| crystal | symmetry | system | functional | result |
|---|---|---|---|---|
| petříčekite (CuSe2) | - | (010) surface plane | RPBE | energy of oxygen adsorption with the revised Perdew–Burke–Ernzerhof (RPBE) functional 2.27 eV |
| (010) Sc2ZrCo surface | Pnma, #62 | - | RPBE | energy of oxygen adsorption with the revised Perdew–Burke–Ernzerhof (RPBE) functional -3.16 eV |
| (010) HfAs surface | Cmcm, #63 | - | RPBE | energy of oxygen adsorption with the revised Perdew–Burke–Ernzerhof (RPBE) functional -2.53 eV; energy of carbon adsorption with the revised Perdew–Burke–Ernzerhof (RPBE) functional 0.60 eV; RPBE adsorption energy difference E_ads(C) − E_ads(O) 3.13 eV |
| (111) C1b MnPtSn surface | - | - | RPBE | energy of oxygen adsorption with the revised Perdew–Burke–Ernzerhof (RPBE) functional 0.925 eV |
| Nb5B6 | Cmmm | (010) surface | RPBE | energy of oxygen adsorption with the revised Perdew–Burke–Ernzerhof (RPBE) functional -1.821 eV |
| (031) cementite-type Co3C surface | - | - | RPBE | energy of oxygen adsorption with the revised Perdew–Burke–Ernzerhof (RPBE) functional -0.101 eV |
| (010) Ba2SrPd surface | Immm, #71 | - | RPBE | energy of oxygen adsorption with the revised Perdew–Burke–Ernzerhof (RPBE) functional -2.01 eV |
| PdAs2 | Pnnm | (101) surface, slab: large | RPBE | energy of oxygen adsorption with the revised Perdew–Burke–Ernzerhof (RPBE) functional 1.424 eV; E_ads of OOH (RPBE) 3.73 eV; ΔE_O* − ΔE_OOH* from RPBE -2.30 eV |